Calculated properties

Task: estimate the B3LYP-D4/C-PCM result for the second transition state in the aqueous cleavage of the Ti-O bond of Ti(OH)3-OSi(OH)3 (a cluster model of a silicate of Ti) by H2O2 (keeping its O-O bond) (3 further explicit waters, etchant at 1 mol/L, a path on which the metal first binds the new group; at this point: H transfer).
Answer: d(Ti–O) for the bond to the leaving group 1.837 Å and imaginary frequency magnitude 100 cm⁻¹

Task: estimate the ωB97X-D3(BJ) result for the protonolysis reaction TiI4 + CH3C(O)OH → Ti(CH3C(O)O)I3 + HI in the gas phase.
Answer: Ti–O internuclear separation for the new bond in the first-listed product 2.00 Å, Mayer bond order of the new Ti-O bond in the first product 1.25, Hirshfeld partial charge on the Ti atom of the first product 0.30 e, new H–I bond length in the second product 1.61 Å and Mayer bond order of the new H-I bond in the second product 0.99

Q: What does B3LYP-D4/C-PCM give for the TiO2 model cluster Ti(OH)3-OTi(OH)3 at the second transition state of its titanium–oxygen bond scission by HF in aqueous medium (4 further explicit waters, etchant at 1 mol/L, a path on which the metal first binds the new group; at this point: Ti-O breaks)?
A: The d(Ti–O) for the bond to the leaving group is 2.892 Å and the imaginary frequency magnitude is 60 cm⁻¹.

Task: estimate the B3LYP-D4/C-PCM result for the third transition state of the Ti-O cleavage reaction in the aqueous etching of TiO2 by H3PO4 (modeled with the Ti(OH)F2-OTi(OH)3 cluster) (3 further explicit waters, etchant at 1 mol/L, a path on which the metal first binds the new group; at this point: 2 H transfers).
Answer: d(Ti–O) for the bond to the leaving group 1.824 Å and imaginary frequency magnitude 737 cm⁻¹

Task: estimate the B3LYP-D4/C-PCM result for the first transition state (TS1) along the pathway by which HF breaks the Ti–O bond of Ti(OH)3-OTi(OH)3 (a cluster representing TiO2) in water (1 further explicit water, etchant at 1 mol/L, a path on which the metal first binds the new group; at this point: Ti-F forms and H transfer).
Answer: d(Ti–O) for the bond to the leaving group 1.837 Å, imaginary frequency magnitude 81 cm⁻¹, d(Ti–F) of the forming bond 2.739 Å and entering group–reaction centre–leaving group angle 80 °

Q: What does ωB97X-D3(BJ) give for the gas-phase metathesis reaction Ti(CH3CH(CH3)O)4 + BH3 ⟶ TiH(CH3CH(CH3)O)3 + BH2OCH(CH3)2?
A: The distance between the Ti and O atoms of the reacting bond in the first reactant is 1.80 Å, the BO_Mayer(Ti–O) of the reacting bond in reactant 1 is 0.97, the Hirshfeld charge q_Ti in reactant 1 is 0.60 e, the d(B–H) of the reacting bond in the second reactant is 1.20 Å, the B–H Mayer bond order in the second reactant (reacting bond) is 0.98 and the Hirshfeld charge on B in the second reactant is 0.18 e.